Simulation summary

According to PBE, Ga1 Sb2 (Pa-3, #205) has a lowest optical phonon at the zone centre (negative if imaginary) of 28.12 cm⁻¹.
According to MACE-MPA-0+D3(BJ) (machine-learned potential), Pt1 S2 (P-3m1, #164) (+1% strain applied along the [1-100] axis) (remark: doubtful: it relaxed to a cell whose proportions differ from the given one's by over 8%) has a lowest optical phonon at the zone centre (negative if imaginary) of 274.8 cm⁻¹.
At the PET-OMAD-S (machine-learned potential) level, C2 Nb1 (P6/mmm, #191) (constrained to the NbB$_2$ lattice) shows a lowest optical phonon at the zone centre (negative if imaginary) of -524.9 cm⁻¹.
According to PBE, Ca1 O6 Sr1 Zr2 (P4/mmm, #123) has a lowest optical phonon at the zone centre (negative if imaginary) of -147.3 cm⁻¹.
At the MACE-MPA-0 (machine-learned potential) level, Ba2 O6 Pb1 Ti1 (Fm-3m, #225) shows a lowest optical phonon at the zone centre (negative if imaginary) of 47.33 cm⁻¹.
At the PET-MAD-S 1.6+D3(BJ) (machine-learned potential) level, GaAl3N4 (P3m1) (+0.8% uniaxial strain along [0001]) shows a lowest optical phonon at the zone centre (negative if imaginary) of 135.2 cm⁻¹.
According to PET-OMat-S (machine-learned potential), Cr1 Mo6 N8 W1 (Pm, #6) has a lowest optical phonon at the zone centre (negative if imaginary) of 88.57 cm⁻¹.
At the rigid-ion Morse (force field) level, Ba1 Ge1 O6 Sr1 Zr1 (F-43m, #216) shows a lowest optical phonon at the zone centre (negative if imaginary) of 120.3 cm⁻¹.